NaCl (100)/ZnSe (110) heterojunction, coincidence cell 2 / r2SCAN+rVV10 with HSE06 band edges / valence band step from ZnSe to NaCl: -2.39 eV / conduction band step from ZnSe to NaCl: 1.96 eV
Li2SrSiO4 (I-42m) / DFT-r2SCAN / E_f: -2.89 eV atom⁻¹
Pt (110)/CaP (10-10) junction / r2SCAN+rVV10 (remark: this method failed a lab check: work of separation) / interface separation energy: 3.56 J/m2
ZrNb4Al2C3 (R-3m) / DFT-r2SCAN / elastic shear modulus: 130 GPa / modulus of elasticity: 317 GPa